DFT results

## rutile SnO2, under +3% of biaxial strain in the (001) plane
HSE06@PBE results
calculated largest spacing between adjacent energy levels near the Fermi level: 2.729 eV
calculated energy gap between occupied and unoccupied states: 2.729 eV
measured: unstrained SnO2 (P42/mnm): band gap = 3.6 eV (bulk)

## A-La2O3, Zr-for-La substitution, 1 in 12
WC results
calculated largest spacing between adjacent energy levels near the Fermi level: 3.573 eV
calculated energy gap between occupied and unoccupied states: 0.000 eV
measured: undoped La2O3 (P-3m1): band gap = 5.5 eV